Computed values

r2SCAN+rVV10 predicts that a surface O atom (bonded to H and 2 Al; donating an H bond to O; 2.5 Å below the adsorbate-free surface's top heavy atom) beside intact adsorbed SiH3Cl on amorphous Al<sub>2</sub>O<sub>3</sub> with 7.2 OH groups/nm² (coverage 0.90 per nm²) (remark: one small patch, and a learned potential made the glass; the surface is metastable, as it has a lower form; a bond of the surface opens) has a bond length O-H of 1.02 Å, a shortest bond length O-Al of 1.79 Å, a longest bond length O-Al of 1.80 Å and a hydrogen-bond length from H to its acceptor (donated to O) of 1.61 Å.
r2SCAN+rVV10 predicts that a surface O atom (bonded to H and Si, and to Ru of the adsorbate; level with the adsorbate-free surface's top heavy atom) beside the adsorbed product of the step O-Ru(C5H5)(CO)2* + H2O → O-Ru(OH)(CO)2* + CpH (earlier: RuCpEt(CO)2 binds at O-H and loses Et as C2H6) on OH-terminated α-cristobalite SiO<sub>2</sub>(101) bearing 4.9 single Si–OH groups per square nanometer (coverage 0.61 per nm²) (remark: the product may have lower forms) has a bond length O-H of 0.97 Å, a bond length O-Si of 1.68 Å and a bond length O-Ru (to the adsorbate) of 2.25 Å.
r2SCAN+rVV10 gives an O atom (bonded to H and C, and to Hf of the surface) of intact adsorbed acetic acid on bare, unpassivated (-111) surface of the monoclinic polymorph of HfO<sub>2</sub> (coverage 0.76 per nm²) (remark: at best metastable, as a reacted form is lower) a bond length O-H of 0.96 Å, a bond length O-C of 1.55 Å, a bond length O-Hf (to the surface) of 2.26 Å and a height above the adsorbate-free surface's top heavy atom of 1.2 Å.